{"compound": "boron disulfide", "space_group": "P2_1/c", "method": "r2SCAN+rVV10", "% change in a per 1% change in cell volume": 0.36, "relative change in lattice constant b (%) for a volume expansion of 1%": 0.08, "per cent change in c-axis length for a unit-cell volume change of 1 per cent": 0.55}
{"compound": "Hf5Al3", "space_group": "P6_3/mcm", "method": "r2SCAN", "% change in a per 1% change in cell volume": 0.29, "per cent change in c-axis length for a unit-cell volume change of 1 per cent": 0.41}